tetragonal Ca-Ag-Cd compound Ca2AgCd (P4/mmm, no. 123) by DFT (r2SCAN) => resistivity times mean free path, ρλ (along c) 10.54 10⁻¹⁶ Ω m²
tetragonal indium gallium aluminum phosphide In3GaAl2P6 (P-4m2, no. 115) by DFT (r2SCAN) => volume 23 Å³ per atom
monoclinic BaCO3 (barium carbonate) (C2/m, no. 12) by r²SCAN+D3(BJ) => formation energy -2.5 eV per atom; vs lab value: BaCO3 (witherite, Pnma): formation enthalpy -1216.3 kJ/mol (298 K)
Nb5Mo3C4 (Cm) by DFT (LDA) => calculated band gap 0.0 eV
trigonal Co-Al-Ga compound Co2AlGa2 (P-3m1, no. 164) by hybrid DFT (HSE06) => lowest optical phonon at the zone centre (negative if imaginary) 158.9 cm⁻¹
tetragonal YTaSbO (P4/nmm, no. 129) by SevenNet-l3i5 (machine-learned potential) => volume 20 Å³ per atom
tetragonal titanium tin sulfide TiSnS4 (I-4, no. 82) by PET-OMat-S (machine-learned potential) => elastic constant C44 9.74 GPa, Poisson's ratio (Hill average) 0.238, longitudinal speed of sound in a polycrystal 2.595 km/s, transverse speed of sound in a polycrystal 1.522 km/s, elastic Debye temperature 163.9 K
AgInSnTe4 (I-4) by MACE-MPA-0+D3(BJ) (machine-learned potential) => elastic constant C44 17.53 GPa, Poisson's ratio (Hill average) 0.326, longitudinal speed of sound in a polycrystal 2.712 km/s, transverse speed of sound in a polycrystal 1.379 km/s, elastic Debye temperature 142.8 K
orthorhombic TiSiO4 (titanium orthosilicate) (Cmmm, no. 65) by PET-MAD-S 1.6 (machine-learned potential) => bulk modulus 255 GPa
orthorhombic Hf3MoZr2C2N4 (Amm2, no. 38) by DFT (PBEsol) => volume 12 Å³ per atom
tetragonal BaNi2Si2O7 (I4/mmm, no. 139) by DFT (r2SCAN) (remark: not the ground state; without LO-TO splitting) => highest zone-center phonon 812 cm⁻¹
monoclinic La3YB4S12 (Pm, no. 6) by DFT (PBEsol) => formation energy -1.1 eV per atom